r2SCAN run on HfZrO4 (hafnium zirconate) (space group Pc, no. 7), Ga_Hf–F_O center, an ordered alloy finished: transition level above valence band (+1/0) = 0.03 eV
r²SCAN with HSE06 band edges run on Cu4SnP10 (space group R3m, no. 160), Se_P, site 9b at 0.16 0.84 0.83 finished: transition level above valence band (+1/0) = 1.03 eV, transition level below conduction band (+1/0) = 0.01 eV
HSE06 run on cubic diamond (carbon), S_C–P_C center finished: transition level above valence band (+2/+1) = 2.18 eV, transition level below conduction band (+2/+1) = 3.12 eV, transition level above valence band (+1/-1) = 3.85 eV, transition level below conduction band (+1/-1) = 1.45 eV, transition level above valence band (-1/-2) = 5.19 eV, transition level below conduction band (-1/-2) = 0.11 eV
HSE06 run on AgNiSbS3 (space group P212121, no. 19), Ag_Ni finished: transition level above valence band (+1/0) = 0.30 eV, transition level below conduction band (+1/0) = 1.43 eV, transition level above valence band (0/-1) = 0.84 eV, transition level below conduction band (0/-1) = 0.89 eV
r2SCAN run on baddeleyite (zirconium oxide), La_Zr–F_O center finished: transition level above valence band (+1/0) = -0.02 eV
HSE06 run on TbErAg2Se4 (space group Cmm2, no. 35), Sr_Ag (remark: 4f levels left out) finished: transition level above valence band (+1/0) = 1.80 eV, transition level below conduction band (+1/0) = 0.02 eV
DD-RSH-CAM run on ferroelectric LiTaO3 (space group R3c), Ta on Li's site finished: transition level above valence band (+4/+3) = 5.12 eV, transition level below conduction band (+4/+3) = 1.56 eV, transition level above valence band (+3/+2) = 5.19 eV, transition level below conduction band (+3/+2) = 1.49 eV
HSE06 run on beta-trisilicon tetranitride (space group P63/m, no. 176), Mg_Si–C_N center (remark: C_N–Mg_Si(+3) can rearrange into a lower defect; C_N–Mg_Si can rearrange into a lower defect) finished: transition level above valence band (+3/+2) = 0.05 eV, transition level below conduction band (+3/+2) = 5.73 eV
r²SCAN with HSE06 band edges run on Au2O3 (digold trioxide) (space group Fdd2, no. 43), O_i finished: transition level above valence band (+1/0) = 0.37 eV, transition level below conduction band (+1/0) = 2.14 eV
HSE06 run on Y2ZnSe4 (space group Fd-3m, no. 227), F_Se finished: transition level above valence band (+1/0) = 1.04 eV, transition level below conduction band (+1/0) = 0.01 eV
DD-RSH-CAM run on Ag4Hg3Sn2Se9 (space group P1, no. 1), V_Se, site 1a at -0.04 0.34 0.41 (remark: further charges may be stable) finished: transition level above valence band (+2/0) = 0.36 eV, transition level below conduction band (+2/0) = 0.86 eV
r²SCAN with HSE06 band edges run on LiBO2 (lithium metaborate) (space group I-42d, no. 122), H_i finished: transition level above valence band (+1/-1) = 5.14 eV, transition level below conduction band (+1/-1) = 4.07 eV
PBE0 run on bixbyite In2O3 (space group Ia-3), Sn on In's site next to a vacancy of In (remark: the host may rearrange around Sn_In–v_In(+1)) finished: transition level above valence band (+1/-2) = 2.21 eV
HSE06 run on Na3As-type trilithium phosphide, Er_Li, site 2b at 0 0 0.25 (remark: further charges may be stable; 4f levels left out) finished: transition level above valence band (+2/+1) = 1.16 eV, transition level below conduction band (+2/+1) = 0.14 eV, transition level above valence band (+1/0) = 1.27 eV, transition level below conduction band (+1/0) = 0.04 eV
r²SCAN+rVV10 with HSE06 band edges run on Y2TeSe2 (space group Immm, no. 71), H_i finished: transition level above valence band (+1/-1) = 1.40 eV, transition level below conduction band (+1/-1) = 0.74 eV
HSE06 run on tetragonal strontium molybdate(VI), V_O (remark: further charges may be stable) finished: transition level above valence band (+2/+1) = 2.37 eV, transition level below conduction band (+2/+1) = 2.88 eV, transition level above valence band (+1/0) = 3.55 eV, transition level below conduction band (+1/0) = 1.69 eV